rev-vdW-DF2 predicts that an ordered monolayer of the phosphonic acid C11H26NO3P (R-PO(OH)2 → RPO3H* + ½ H2, R = 11-aminoundecyl) on bare Rh(111) substrate (4.6 molecules per square nanometre, with 2 in the computational cell) (remark: this kind of calculation missed its lab check; such changes were mostly too negative) has a change in work function on coating of -1.63 eV.
rev-vdW-DF2 gives on Pt(111), the step Pt(cyclo-C(CH₂)CHCHCHCH)(a) → Pt(a) + cyclo-C(CH₂)CHCHCHCH(a) a Pt-C distance in the transition state (breaking bond) of 2.65 Å, a magnitude of the transition state's imaginary frequency (rigid slab) of 67 cm-1, a net Bader charge on the adsorbate in the transition state of 0.03 e and a zero-point correction to the forward barrier of -0.03 eV.
HSE06 on r2SCAN geometries predicts that an O atom (bonded to 2 In and 1 Ga; 3.22 Å from the defect) at interstitial H (charge -1; as H on metal; nearest metals Ga at 1.7 Å, Zn at 1.8 Å, Ga at 2.7 Å, Ga at 3.1 Å and In at 3.2 Å) in amorphous In-Ga-Zn oxide (In:Ga:Zn = 2:3:1) (remark: such values missed their lab check; a learned potential made the glass; usually not the lowest form at this charge) has a quadrupole coupling C_Q of ¹⁷O of 4.37 MHz.
r²SCAN gives vacancy-mediated indium diffusion in B2 Ti1 in P6/mmm (on the Ti sublattice, in a pair with one Ti vacancy) a Bader charge of In (in the lowest state) of 1.22 e, a magnetic moment of In (in the lowest state) of 0 μB, a relaxation volume (in the lowest state) of 5.1 Å³, a shortest In-B distance (in the lowest state) of 2.37 Å and a shortest In-Ti distance (in the lowest state) of 2.94 Å.
HSE06 gives aluminum incorporated on the silicon sublattice complexed with arsenic incorporated on the silicon sublattice in alpha-quartz SiO₂ in P3₂21 (spin magnetic moments of 1 and 0 μB in charge states +1 and 0, respectively) (remark: from an extrapolated curve; such values missed their lab check) a relaxation energy (charge +1, from the geometry of charge 0) of 0.80 eV and a Huang Rhys factor (charge +1, from the geometry of charge 0) of 17.
r2SCAN+rVV10 gives an unsupported 8-cation-layer slab model of the (011̄2) surface of α-Al₂O₃ (corundum, R3̄c) (1 oxygen per 24 Å² of each face exchanged for 2 chlorine apiece, indices for lattice parameters 4.8, 4.8 and 13.0 Å) (remark: not checked against measurements) a mean bond length of O bound to 4 cations (at the surface) of 1.90 Å and a mean Bader charge of O bound to 4 cations (at the surface) of -1.69 e.
ωB97X-D3(BJ) gives the gas-phase reaction MoO2Br2 + Si(OCH3)(OSiH3)3 → MoO2(CH3O)Br + SiBr(OSiH3)3 (second reactant: a molecular model of a methoxy group; surface modeled: silica) a reaction entropy at 298 K and 1 bar of 6.1 J/(mol K).
PBEsol gives the band of the bend of CH bonded to two C and Ru (mixed with the C-C stretch of CH bonded to two C and Ru; the 4th highest in wavenumber of 6 such; 2 modes per cell) at the reacting site after the step O-H* + RuCp2 → O-Ru(C5H5)* + CpH on hydroxylated (1̄11) surface of monoclinic HfO₂ with 2.3 terminal OH/nm² and 2.3 bridging OH/nm² (in-plane cell area of 1.3 nm²) (remark: not checked against measurements; the product may have lower forms; rough, from few k-points) an infrared intensity (per cell, summed over both in-plane directions) of 56 km/mol.
r2SCAN ΔSCF on r2SCAN+rVV10 geometries gives an As atom (bonded to 3 Pd of the surface) of reacted AsH3 (split into As (on Pd) and 3 × H (on Pd)) on adsorbate-free Pd(111) (coverage = 0.95/nm2) (remark: its lab check passed, but had no case like this; its calibration, in a metal, may not carry over; other products may be lower) a core-level As 3d5/2 binding energy (from the Fermi level, calibrated to one measured line) of 40.73 eV.
optB88-vdW on rev-vdW-DF2 geometries predicts that an ordered monolayer of the carboxylic acid C12H25NO2 (R-COOH → RCOO* + ½ H2, R = 11-aminoundecyl) on bare Ir(111) substrate (remark: not checked against measurements; a thicker slab probably binds a little more strongly; a small difference, which magnifies errors) has a reaction energy per added molecule (on going from 3.93 to 4.49 per nm², negative if favourable) of -2.4 eV and a reaction energy per added molecule (on going from 4.49 to 5.24 per nm², negative if favourable) of -1.7 eV.
PBEsol gives the band of the wag of SiH2 bonded to two Ge (one mode per cell) at the reacting site before the step SiH2* → Si* + H2(g) (bridging the two atoms of one dimer (Ge and Ge)) on Si(001)-(2×1) with its outermost layer of Ge, otherwise H-terminated (in-plane cell area of 2.4 nm²) (remark: not checked against measurements; rough, from few k-points) an infrared intensity (per cell, summed over both in-plane directions) of 66 km/mol.
RPBE on rescaled rev-vdW-DF2 geometries gives one gallium atom incorporated on the titanium sublattice of Ti₅Si₃ at 5.1 Å below the Si/Ti-terminated (0001) face (remark: the same calculation in rev-vdW-DF2 missed its lab check on pure metals) a substitution energy (Ga taken from gaseous GaH3 minus 3/2 H2, Ti returned to solid Ti) of 0.59 eV.
r2SCAN on HSE06 geometries predicts that zirconium incorporated on the gallium sublattice in cubic GaAs (charge 0, spin 1/2, about D2 symmetry, nucleus: Zr with 4 As at 2.61 Å, part of the defect and with the most spin) (remark: not checked against measurements; another electronic state than HSE06's) has a quadrupole coupling eQVzz/h of ⁹¹Zr of 5.03 MHz.
r2SCAN+rVV10 predicts that a single Pt adatom at a close-packed step of W(110) (remark: this method missed its lab check on barriers; a lower route may have been missed; the slab's magnetism may be an artefact) has a barrier for descending the step by a hop, from its upper edge of 0.636 eV.
LAK on r2SCAN geometries predicts that a Zn atom (bonded to 3 O and 1 H; to 4 O without the defect; 1.73 Å from the defect) at an O vacancy holding two H (charge 0; as two H on metals; the missing O was bonded to 2 In and 2 Zn; nearest metals In at 2.1 Å, Zn at 2.2 Å, Zn at 2.4 Å, In at 2.8 Å and Zn at 3.0 Å) in amorphous ternary oxide containing indium and zinc in a mole ratio of 1 to 2 (remark: such values missed their lab check; a learned potential made the glass; includes a lasting rearrangement of the glass) has a quadrupole coupling C_Q of ⁶⁷Zn of -15.7 MHz.
r2SCAN molecular dynamics gives one impact of a neutral 50 eV Ar atom on β-Si₃N₄(0001) with 6.0 NH₂ and 6.0 NH per nm², after adding 5.3 HCl per nm² (normal incidence, aimed 0.1 Å from the highest Si atom, on a line passing 1.22 Å from an H 4.1 Å above the top and 0.33 Å from an H 3.1 Å above the top, slab at 0 K) (remark: not checked against measurements; one trajectory, not a mean) an exit angle of the NH3 (from the loose NH4) ejected from the front (from the normal) of 8 degrees.
optB88-vdW//rev-vdW-DF2 predicts that an adlayer of atomic H on Al-terminated Ni2Al3(10-11) (1.21 nm² cell) (remark: not checked against measurements; lies above a mixture of thinner and denser layers in rev-vdW-DF2) has a mean formation energy per adsorbate (6.6 per nm², against H2(g)) of -0.23 eV and a mean formation energy per adsorbate (8.3 per nm², against H2(g)) of -0.23 eV.
r²SCAN predicts that an O atom (bonded to 2 Ga and 1 Zn; 3.71 Å from the defect) at an O vacancy with one H 2.1 Å away (charge -1; as H on metal; the missing O was bonded to 1 Ga and 3 Zn; the metals nearest to the vacant site are Ga at 1.7 Å, Zn at 1.8 Å, Zn at 2.0 Å, Zn at 2.6 Å and Zn at 2.7 Å) in amorphous InGaZnO₄ generated with a cooling rate of 270 K/ps (remark: not checked against measurements; a learned potential made the glass; it may ionize in a larger cell; metals trap two of the electrons, and in HSE06 such forms are almost never as stable as charge +1; includes a lasting rearrangement of the glass; without the cell's charged background, about 0.2 eV higher per unit of positive charge; with the core hole its sign may differ) has an initial-state O 1s binding-energy shift (relative to its element's mean in the defect-free film) of -0.13 eV and an initial-state O 1s binding-energy shift (relative to the same atom without the defect) of -0.15 eV.
RPBE on r2SCAN geometries gives vacancy-mediated silicon diffusion in Al2 Pt1 in Fm3̄m (on the Al sublattice, in a pair with one Al vacancy) (remark: the same calculation in r2SCAN missed its lab check) an activation energy of diffusion at a fixed vacancy concentration of 1.22 eV.
r²SCAN predicts that an O atom (bonded to 2 In and 1 Zn; to 2 In and 2 Zn without the defect; 3.03 Å from the defect) at interstitial H (charge -1; as a hydroxyl; nearest metals Zn at 2.4 Å, Zn at 2.7 Å, Zn at 2.7 Å, In at 2.8 Å and In at 2.9 Å) in amorphous ternary oxide containing indium and zinc in a mole ratio of 2 to 1 (remark: such values missed their lab check; a learned potential made the glass; it may ionize in a larger cell; metals trap two of the electrons, and in HSE06 such forms are almost never as stable as charge +1; includes a lasting rearrangement of the glass) has a quadrupole coupling C_Q of ¹⁷O of 5.21 MHz and a field-gradient asymmetry η of 0.06.
r²SCAN gives an O atom (bonded to 1 In and 2 Ga at 1.82 to 2.21 Å) (the 2nd highest in coupling of 3 such) in amorphous ternary oxide containing indium and gallium in a mole ratio of 1 to 5 (quenched sample no. 6, free of defects) (remark: such values missed their lab check; a learned potential made the glass) a quadrupole coupling C_Q of ¹⁷O of 5.99 MHz and a field-gradient asymmetry η of 0.44.
PBEsol ΔSCF on r2SCAN+rVV10 geometries gives a C atom (in C2H5; bonded to 3 H and C) of the adsorbed product of the step ZnEt2 → ZnEt* + Et* on adsorbate-free Ag(111) (coverage = 0.87/nm2) (remark: its lab check passed, but had no case like this; the product may have lower forms) a core-level C 1s binding energy (from the Fermi level, calibrated to one measured line) of 284.09 eV.
RPBE ΔSCF on r2SCAN+rVV10 geometries predicts that a surface Ta atom (bonded to 5 N, and to N of the adsorbate; 0.3 Å below the adsorbate-free surface's top heavy atom) beside intact adsorbed NO on distorted, bare (100) slab of cubic TaN (coverage = 0.65/nm2) (remark: its lab check passed, but had no case like this; the thin slab distorts; the surface is metastable, as it has a lower form; the slab is probably too thin, so it may be 0.4 eV off; its calibration, in a metal, may not carry over; a bond of the surface opens) has a core-level Ta 4f7/2 binding energy (from the Fermi level, calibrated to one measured line) of 23.97 eV.
harmonic transition-state theory on rev-vdW-DF2 gives NH₂* → NH* + H* on Si-terminated HfSi(210) (b < c < a) (remark: this method missed its lab check on barriers) a log10 of the forward rate constant in s⁻¹ (200 °C) of 4.2, a log10 of the forward rate constant in s⁻¹ (300 °C) of 5.7, a log10 of the forward rate constant in s⁻¹ (400 °C) of 6.8 and a log10 of the backward rate constant in s⁻¹ (300 °C, per site at unit coverages) of 0.3.